| compound | space group | system | theory | remark | formation energy [eV/atom] |
|---|---|---|---|---|---|
| CeV2 | P6/mmm | - | PBEsol | - | 0.57 |
| Fe7Pt intermetallic | No. 47 | - | r2SCAN | - | -0.10 |
| Al5NAs2Sb2 | No. 160 | - | PBEsol | - | -0.16 |
| lanthanum indium oxide La4In2O | No. 139 | - | r2SCAN | - | -1.25 |
| La3YLu2O9 | P3m1 | - | HSE06 | - | -3.58 |
| Al3Se3S | No. 166 | - | SCAN | doubtful: it includes the strain energy of another functional's geometry | -0.86 |
| Y3AsOS2 | No. 12 | - | r2SCAN | - | -2.48 |
| Ta2VCo3 | P63/mmc | - | PBEsol | - | -0.32 |
| CaPdGa2Ge | I4mm | - | GAM | - | -0.39 |
| Ga3Al2N3Sb2 | No. 8 | - | optB88-vdW | doubtful: it includes the strain energy of another functional's geometry | -0.43 |
| ordered NbPtSe2.5Te1.5 | No. 156 | - | OFR2 | doubtful: it includes the strain energy of another functional's geometry | -0.50 |
| ordered Zn0.5Cd0.5SiAs2 | No. 82 | - | PBEsol+D3 | - | -0.12 |
| calcium gold oxide Ca4Au2O | No. 11 | - | vdW-DF-C09 | doubtful: it includes the strain energy of another functional's geometry | -1.28 |
| tin beryllium cadmium selenide Sn2BeCd3Se6 | No. 156 | - | rSCAN | doubtful: it includes the strain energy of another functional's geometry | -0.49 |
| thallium gallium fluoride TlGaF6 | No. 148 | - | PBEsol | - | -2.20 |
| Zr2CoNiBi2 intermetallic | No. 115 | - | r2SCAN | - | -0.40 |
| ordered Mg0.8Zn0.2Se | No. 166 | - | PBEsol | - | -1.08 |
| Sc3HfZn4 intermetallic | No. 123 | - | r²SCAN+SOC | - | -0.37 |
| KMgAsO4 | No. 82 | - | r2SCAN | - | -2.14 |
| lead tantalum titanium oxide Pb3TaTi2O9 | No. 164 | - | HSE06 | doubtful: it includes the strain energy of another functional's geometry | -2.30 |
| NbRu intermetallic | No. 129 | - | LDA | doubtful: it includes the strain energy of another functional's geometry | -0.03 |
| MoCo4Pt intermetallic | No. 216 | - | PBEsol | - | -0.06 |
| K2CaPbI6 | Fm-3m | - | r2SCAN | - | -1.51 |
| KMg4Bi3 | R-3m | - | MS2 | - | -0.29 |
| V3Ir2 intermetallic | No. 123 | - | AM05 | doubtful: it includes the strain energy of another functional's geometry | -0.39 |
| AgGaGeSe4 | I-4 | - | MACE-MPA-0 (machine-learned potential) | - | -0.39 |
| Pd6BBi2 | No. 225 | - | rev-vdW-DF2 | - | -0.23 |
| Ti2N2Te | No. 164 | - | TM | - | -1.23 |
| ordered AgSn0.5Ge0.5SiP3 | No. 1 | P1 order with 43% unlike pairs | r²SCAN-L | doubtful: it includes the strain energy of another functional's geometry | -0.05 |
| scandium titanium oxide ScTiO3 | No. 31 | - | LDA | doubtful: it includes the strain energy of another functional's geometry | -3.55 |
| Mg2Zn3Te2O3 | No. 1 | - | r2SCAN | - | -1.36 |
| GeTe2 | No. 140 | - | MACE-MPA-0 (machine-learned potential) | - | 0.02 |